When tetragonal Tl3InBr6 [P42/m, no. 84] is calculated with r2SCAN+rVV10, the formation energy per atom is -1.00 eV per atom. When monoclinic YbFe(OH)2Cl2 [Cm, no. 8] is calculated with r2SCAN+U+rVV10, the formation energy per atom is -1.75 eV per atom. When rhombohedral K4LaAc3Te8 [R-3m, no. 166] is calculated with r2SCAN+rVV10, the formation energy per atom is -1.75 eV per atom. Experimentally, Cu2In (P63/mmc) has a formation enthalpy of -24 kJ/mol (η). We ran DFT-r2SCAN on eta-Cu2In [P63/mmc] and found that its formation energy per atom is 0.06 eV per atom. We ran r2SCAN+rVV10 on rhombohedral Cs3Rb3CdBr8 [R-3m, no. 166] and found that its formation energy per atom is -1.79 eV per atom. When monoclinic Sb2OTe2 [C2/m, no. 12] is calculated with r2SCAN+rVV10, the formation energy per atom is -0.52 eV per atom. We ran DFT-r2SCAN on rhombohedral Zr6SnC [R-3, no. 148] and found that its formation energy per atom is -0.42 eV per atom. We ran DFT-r2SCAN on cubic La4Rh7Bi6 [Im-3m, no. 229] and found that its formation energy per atom is -0.67 eV per atom. We ran r2SCAN+rVV10 on triclinic YPSe3S [P-1, no. 2] and found that its formation energy per atom is -1.04 eV per atom. We ran r2SCAN+rVV10 on triclinic C12H18BrN4O3Re [P-1, no. 2] and found that its formation energy per atom is -0.29 eV per atom. We ran DFT-r2SCAN on monoclinic Ba16Pt3Ag5 [Cm, no. 8] and found that its formation energy per atom is -0.36 eV per atom. When tetragonal CrNiPt2 [I4/mmm, no. 139] is calculated with DFT-r2SCAN, the formation energy per atom is -0.30 eV per atom.